At the DFT-PBEsol level, antimony incorporated on the sulfur sublattice in Pb3S2Se (P-3m1) (substitution level 1/8) shows a unit cell dimension a of 4.209 Å, a unit-cell edge length c of 10.47 Å, an average distance from the impurity site to the 6 nearest atoms of 3.039 Å and an atomic volume change ΔΩ/Ω0 of 1.018 %.

At the DFT-PBEsol level, the (110) surface of NbCoSn (F-43m) (8.3 Å film) (remark: doubtful: the gap is so narrow that the bands may be crossed or inverted) shows a theoretical minimum direct energy gap of 0.028 eV.

According to DFT (LDA), a sheet of beta-molybdenum ditelluride (2L) has a near-Fermi-level density of states (DOS, window half-width ≈ 0.2 eV) of 0.313 states/eV per atom.

According to DFT-PBEsol, the (11-20) surface of CdHgTe2 (R3m) (4.6 Å film) has an E_vac − E_CBM of 3.58 eV.

At the DFT (r2SCAN) level, the (11-20) ScBC surface (P63/mmc) (t_film = 8.7 Å) shows a near-Fermi-level density of states (DOS, window half-width ≈ 0.2 eV) of 0.315 states/eV per atom.

According to PBE+D3(BJ), BiNbS2Se2 (Pm) has a mean atomic volume of 24.2 Å3/atom.

At the DFT-PBE level, the (010) orthorhombic ruthenium ditelluride surface (t_film = 12.8 Å) (remark: doubtful: it includes the strain energy of another functional's geometry) shows a surface energy γ of 0.94 J/m^2.

At the DFT-PBEsol level, the (010) TaNbAsP surface (Imm2) (t_film = 3.4 Å) shows a near-Fermi-level density of states (DOS, window half-width ≈ 0.2 eV) of 0.644 states/eV per atom.

At the PET-OMat-S (machine-learned potential) level, the (001) surface of ZrTiSiGe (P21/m) (13.6 Å film) shows a surface energy γ of 2.18 J/m^2.

According to PBE+D3(BJ), Si2SeS3 (Cm) has an electron effective mass m* of 0.89 m_e.

At the DFT (r2SCAN) level, TiTaC (P3m1) shows a mean atomic volume of 13.4 Å3/atom.

According to DFT (LDA), a (100) film of NaZnSb (about 9 Å thick, with Mg for the outermost Zn) has an ionization energy of 3.67 eV.